{"formula": "Mn diffusion along the coincidence interface of Cu(111) with two sheets of graphene", "case": "12:13 surface unit cell match, twist angle 16.1°, graphene strain -1.5% and -1.5%", "xc": "r2SCAN+rVV10", "remark": "the same calculation in r2SCAN missed its lab check; an idealized interface", "Mn_Cu–V_Cu pair migration barrier along [-101] [eV]": 0.73, "Mn_Cu–V_Cu pair migration barrier along [1-21] [eV]": 0.73, "diffusion barrier of the Mn interstitial or interstitialcy along [-101] [eV]": 0.34, "diffusion barrier of the Mn interstitial or interstitialcy along [1-21] [eV]": 0.34}